Calculations on a neutral Ti monovacancy (v_Ti) in TiVGe4 (F222) (36-site supercell, all Δμ = 0 relative to the elemental phases) with vdW-DF-cx (remark: doubtful: it includes the strain energy of another functional's geometry) yield a formation energy of 2.50 eV.
With PBEsol, we obtain for a neutral Se-on-C antisite in MgPbCSe (R3m) (28-atom cell, from the pure elements) a formation energy of -5.33 eV.
With PBE, we obtain for a neutral As vacancy (site 3 of 3) in In2PAs (Pm) (24-atom cell, from the pure elements) (remark: doubtful: it includes the strain energy of another functional's geometry) a formation energy of 1.88 eV.
With WC, we obtain for a neutral Sn vacancy (6-fold site) in spinel Sn3N4 (Fd-3m) (28-atom cell, Sn-rich) (remark: doubtful: it includes the strain energy of another functional's geometry) a formation energy of 7.59 eV.
Calculations on a neutral N monovacancy (V_N) (site 5 of 8) in GeSi5N8 (Pm) (28-site supercell, all Δμ = 0 relative to the elemental phases) with PBEsol yield a formation energy of 4.44 eV.
Calculations on a neutral Bi monovacancy (V_Bi) in Bi2O2Se (I4/mmm) (25-site supercell, all Δμ = 0 relative to the elemental phases) with LDA (remark: doubtful: it includes the strain energy of another functional's geometry) yield a formation energy of 4.57 eV.
With r2SCAN, we obtain for a neutral H interstitial (H_i) in W5Mo2C7 (Cm) (42-site supercell, all Δμ = 0 relative to the elemental phases) a formation energy of 0.62 eV.
Calculations on a neutral N monovacancy (V_N) (site 5 of 6) in In2GaN3 (P3m1) (36-site supercell, all Δμ = 0 relative to the elemental phases) with PET-OMat-S (machine-learned potential) yield a formation energy of 0.91 eV.
With SevenNet-0 (machine-learned potential), we obtain for a neutral Sn vacancy in rutile SnO2 (P42/mnm) (24-atom cell, O-rich) a formation energy of 6.57 eV.
Calculations on neutral antisite Al on the P sublattice (Al_P) in Al2PSb (P-4m2) (32-site supercell, all Δμ = 0 relative to the elemental phases) with PBE yield a formation energy of 2.89 eV.
Calculations on a neutral H monovacancy (V_H) in PbFCl-type BaHCl (24-site supercell, all Δμ = 0 relative to the elemental phases) with SevenNet-l3i5 (machine-learned potential) yield a formation energy of 0.45 eV.
With rSCAN, we obtain for neutral antisite Al on the In sublattice (Al_In) (site 1 of 2) in In3AlAs4 (Pmm2) (32-site supercell, all Δμ = 0 relative to the elemental phases) (remark: doubtful: it includes the strain energy of another functional's geometry) a formation energy of -0.31 eV.
With r2SCAN, we obtain for a neutral C self-interstitial (C_i) in Sn2Si4C3Ge3 (Pmm2) (24-site supercell, all Δμ = 0 relative to the elemental phases) (remark: doubtful: it includes the strain energy of another functional's geometry) a formation energy of 2.15 eV.
Calculations on a neutral Al monovacancy (V_Al) in wurtzite AlAs (P63mc) (arsenic-rich, 36 atoms/cell) with PBEsol (remark: doubtful) yield a formation energy of 3.07 eV.
With SevenNet-0+D3(BJ) (machine-learned potential), we obtain for a neutral K self-interstitial (K_i) in K2AlF5 (P4/mmm) (32-site supercell, all Δμ = 0 relative to the elemental phases) a formation energy of -1.80 eV.
Calculations on a neutral Li interstitial (Li_i) in ZnCd3Te4 (P-43m) (32-site supercell, all Δμ = 0 relative to the elemental phases) with PBE+D3(BJ) (remark: doubtful: it includes the strain energy of another functional's geometry) yield a formation energy of 0.13 eV.
Calculations on a neutral Hg vacancy (site 2 of 2) in CdHg3Se4 (P-42m) (under -0.5% of biaxial strain in the (001) plane, 32-atom cell, from the pure elements) with PBEsol yield a formation energy of 2.01 eV.
Calculations on a neutral Hg monovacancy (V_Hg) in CdHgPI (Pmm2) (32-site supercell, all Δμ = 0 relative to the elemental phases) with LDA (remark: doubtful: it includes the strain energy of another functional's geometry) yield a formation energy of 2.38 eV.
With PBE+D3, we obtain for neutral antisite Cd on the Mg sublattice (Cd_Mg) (site 2 of 3) in Mg5CdO6 (C2/m) (36-site supercell, all Δμ = 0 relative to the elemental phases) (remark: doubtful: it includes the strain energy of another functional's geometry) a formation energy of 3.76 eV.
Calculations on a neutral Ga monovacancy (V_Ga) (site 1 of 2) in YGa2N3 (P3m1) (24-site supercell, all Δμ = 0 relative to the elemental phases) with PBEsol (remark: doubtful: it includes the strain energy of another functional's geometry) yield a formation energy of 7.00 eV.
With PBEsol, we obtain for a neutral Cu interstitial (Cu_i) in wurtzite ZnO (P63mc) (zinc-rich, 36 atoms/cell) a formation energy of 3.35 eV.
With PBE, we obtain for a neutral O monovacancy (V_O) in MgO (R-3m) ((111) biaxial strain ε = -2.4%, 32-atom cell, Mg-rich limit) a formation energy of 1.33 eV.
Calculations on a neutral Se vacancy (site 1 of 2) in Hf2SSe2Te (Pm) (24-atom cell, from the pure elements) with rev-vdW-DF2 (remark: doubtful: it includes the strain energy of another functional's geometry) yield a formation energy of 3.47 eV.
Calculations on a neutral As monovacancy (V_As) (site 2 of 2) in Al5As4Sb (I-4m2) (30-site supercell, all Δμ = 0 relative to the elemental phases) with PBE (remark: doubtful: it includes the strain energy of another functional's geometry) yield a formation energy of 3.92 eV.